DFT results

Calculations on the gas-phase protolysis Ti(CH3O)2F2 + CH3OH → Ti(CH3O)3F + HF with ωB97X-D3(BJ) yield a Ti–O internuclear separation for the new bond in the first-listed product of 1.78 Å, a MBO of the newly formed Ti–O bond in product 1 of 1.00, a net atomic charge of Ti in the first product by Hirshfeld partitioning of 0.69 e, a H–F internuclear separation for the new bond in the second-listed product of 0.93 Å and a Mayer bond order of the new H-F bond in the second product of 0.97.

Calculations on the first transition state in the aqueous cleavage of the Ti-O bond of Ti(OH)3-OTi(OH)3 (a cluster model of TiO2) by NH2OH (by its O) (3 further explicit waters, etchant at 1 mol/L, a path on which the metal first binds the new group; at this point: Ti-O forms and H transfer) with B3LYP-D4/C-PCM yield a Ti-O bond distance (bond to the leaving group) of 1.760 Å, an imaginary-mode frequency ν$_{i}$ (magnitude) of 518 cm⁻¹, a d(Ti–O) of the forming bond of 2.623 Å and a ∠(forming bond, bond to LG) of 79 deg.

Calculations on the transition state in the aqueous cleavage of the Ti-O bond of Ti(OH)F2-OTi(OH)3 (a cluster model of TiO2) by water (3 further explicit waters, in pure water, hydrolysis; at this point: Ti-O breaks) with B3LYP-D4/C-PCM yield a Ti-O bond distance (bond to the leaving group) of 3.105 Å and an imaginary-mode frequency ν$_{i}$ (magnitude) of 92 cm⁻¹.

Calculations on the TiO$_{2}$ model cluster Ti(OH)$_{3}$-OTi(OH)$_{3}$ at the second transition state of its titanium–oxygen bond scission by HF in aqueous medium (3 further explicit waters, etchant at 1 mol/L, a path on which the metal first binds the new group; at this point: Ti-O breaks) with B3LYP-D4/C-PCM yield a Ti-O bond distance (bond to the leaving group) of 2.835 Å and an imaginary-mode frequency ν$_{i}$ (magnitude) of 65 cm⁻¹.